Calculated properties

Cs2LiTlF6 in Fm-3m | r2SCAN | n-type DOS effective mass: 0.92 m0 | CB effective density of states at 300 K: 2.2e+19 per cm³ | energy distance from the lowest conduction band to the next: 4.68 eV | hole mass: 5.4 m0 | effective hole mass for density of states calculations: 17 m0 | NV (300 K): 1.8e+21 per cm³
CmRuCu in Imma, 99Ru Mössbauer spectrum | r2SCAN | Ru Mössbauer isomer shift with respect to ruthenium metal: 0.01 mm/s | quadrupolar coupling constant at the Ru nucleus: -0.39 mm/s | electric field gradient Vzz at Ru: -5.01 ×10²¹ V/m² | asymmetry parameter η of the Ru EFG tensor: 0.11
Hf3MnCo8 in R3m | r2SCAN | Hf 5d contribution to N(EF) in states per eV per Hf atom: 0.53 | Mn 3d contribution to N(EF) in states per eV per Mn atom: 0.30 | Co 3d contribution to N(EF) in states per eV per Co atom: 0.90
Co(OH)2 in C2/m | r²SCAN+U+rVV10 | average spin moment ms per Co site including the moments it induces: 3 μB
C20H22Cl2N2O6PdS2 in P-1 | r²SCAN+rVV10 | n-type DOS effective mass: 8.7 m0 | CB effective density of states at 300 K: 6.4e+20 per cm³ | energy distance from the lowest conduction band to the next: 0.01 eV | hole mass: 27 m0 | effective hole mass for density of states calculations: 15 m0 | NV (300 K): 1.4e+21 per cm³
TaNiAl in Amm2 | r2SCAN | Drude plasma energy ħΩ_p: 1.88 eV | square root of the mean-square Fermi velocity: 1.60 ×10⁵ m/s | ρ·λ: 24.1 ×10⁻¹⁶ Ω m² | plasma frequency along the direction where it is lowest: 1.30 eV | largest principal plasma frequency: 2.11 eV | electrical resistivity times electron mean free path (ρ·λ) for transport along the best axis: 19.2 ×10⁻¹⁶ Ω m²
La3Ni2Ge4 in C2/m | r2SCAN | shear modulus G: 45.7 GPa | E-modulus: 116 GPa | ν: 0.27 | density: 6.90 g/cm3 | K: 84.7 GPa | elastic anisotropy (universal index): 0.12
K3Nb(O2)4 in I-42m | r²SCAN shifted to the HSE06 gap | energy at which direct absorption first reaches 1 per micrometre: 4.84 eV | theoretical absorption onset relative to the band gap: 0.22 eV | energy at which direct absorption first reaches 10 per micrometre: 5.18 eV | linear absorption coefficient (direct transitions, 589 nm): 0.00 per μm | ideal solar cell efficiency for a 0.5 μm thick absorber with direct absorption only: 0.0 %
Ca2Pd3Ga4Sn in P-4m2 | r2SCAN | N(EF) including spin-orbit coupling: 0.43 per eV per atom
BaNi2Zn3 in Cmcm | r2SCAN | K0: 78 GPa
Cs2MgNp2Se6 in C2/m | r²SCAN+rVV10 | electron effective mass along [100]: 18 m0 | electron effective mass along b: 32 m0
SrAgGa in P-6m2 | r2SCAN | spectral width of the indefinite-permittivity range: 0.00 eV | absorptive part ε2 of the interband dielectric function averaged from 800 to 2500 nm: 20
Ce2O(PO4)2 in Cmce | r2SCAN | ⟨q_Bader⟩(Ce): 2.54 e | ⟨q_Bader⟩(P): 3.89 e | ⟨q_Bader⟩(O): -1.43 e
BaSrH2Cl2 in P4mm | r2SCAN | energy above the hull (EAH): 13 meV per atom | cohesive energy (E_coh): 3.68 eV/atom | density: 3.83 g/cm3
CaWB3 in P21/m | r2SCAN | average Bader volume per Ca atom: 12.4 Å^3 | average Bader volume per W atom: 15.6 Å^3 | average Bader volume per B atom: 9.8 Å^3
Hf4GeAs3 in P-3m1 | r2SCAN | formation energy per atom: -1.05 eV/atom
CaMnFeF6 in P42nm | HSE06 | theoretical minimum direct band gap: 3.81 eV
CaRuCuSi2 in I-4m2 | r2SCAN | dNN(Cu–Si): 2.38 Å | dNN(Ru–Si): 2.38 Å | dNN(Ca–Si): 3.10 Å
Ca3LaMg8 in R3m | r2SCAN | Ca 3d contribution to N(EF) in states per eV per Ca atom: 0.73 | La 5d contribution to N(EF) in states per eV per La atom: 1.54 | La 4f contribution to N(EF) in states per eV per La atom: 0.13
CoNiZn2 in I4/mmm | r2SCAN | Néel temperature: 382 K | mean-field transition temperature TMF: 434 K | magnon bandwidth: 174 meV
AcH2Br in P-3m1 | HSE06 | theoretical minimum direct band gap: 4.31 eV | theoretical Eg (with SOC): 3.71 eV | theoretical lowest direct energy gap with spin–orbit effects: 4.23 eV
Cs3Ta2Ni3S8 in C2 | r²SCAN+rVV10 | electron effective mass: 9.10 m0
Ni3Fe(PO4)4 in Pm | r²SCAN+U | K0: 64 GPa
Ba5SiO4Br6 in C2/c | r²SCAN+rVV10 | elastic stiffness C11: 50.8 GPa | elastic stiffness C12: 20.6 GPa | elastic stiffness C13: 24.1 GPa | elastic stiffness C22: 60.5 GPa | elastic stiffness C23: 33.1 GPa | elastic stiffness C33: 76.0 GPa